DFT results

We ran r²SCAN on Fe2ThP2 (I4/mmm, No. 139) and found that its bulk elastic modulus is 121 GPa.
When In3La2 (P4/mbm, No. 127) is calculated with the learned potential PET-MAD, at its own relaxed structure and not DFT's, the volume V from ML-potential-only geometry optimization is 29.27 Å³/atom, the ΔEf (MLIP-only relaxation) is -0.651 eV/atom and the MLIP E_hull (MLIP-relaxed structure) is 35 meV atom⁻¹.
We ran r2SCAN+rVV10 on VPSe3 (C2/m) and found that its D_calc is 4.71 g/cm3 and its energy of cohesion is 3.92 eV/atom.
We ran HSE on TiCu2Na2S4 (P42/mcm, No. 132) and found that its theoretical band gap Eg is 2.33 eV.
We ran r²SCAN on LaRu2Si2 (I4/mmm) and found that its modulus of rigidity is 79 GPa and its elastic modulus (E) is 197 GPa.
When Cu2MgO4 (I41/a) is calculated with r2SCAN+rVV10, the E_form is -1.34 eV/atom.
When Ga5CoGd3 (P-62m, No. 189) is calculated with r²SCAN, the net magnetic moment μ is 0.00 μB per atom.
When Na5SbS4 (Cmc21, No. 36) is calculated with r²SCAN, the E_form is -1.07 eV/atom.
We ran GGA-PBEsol on FeRb2F4 (I4/mmm, No. 139) and found that its highest magnetic moment on any atom is 3.27 μ_B and its saturation magnetization is 0.00 T.
When CuNaSb (P63/mmc, No. 194) is calculated with r²SCAN, the highest magnetic moment on any atom is 0.05 μ_B, the saturation magnetization is 0.03 T, the abs((N_↑ − N_↓)/(N_↑ + N_↓)) at EF is 23 % and the energetic preference for ferromagnetism over the lowest-lying alternative ordering is 3 meV per magnetic atom.
We ran r²SCAN on SnPdRhMn (F-43m, No. 216) and found that its highest magnetic moment on any atom is 4.12 μ_B, its saturation magnetization is 0.84 T, its abs((N_↑ − N_↓)/(N_↑ + N_↓)) at EF is 27 % and its energetic preference for ferromagnetism over the lowest-lying alternative ordering is 7 meV per magnetic atom.
We ran r²SCAN on SnPdF8 (P-1, No. 2) (NM calculation) and found that its E_form is -1.92 eV/atom.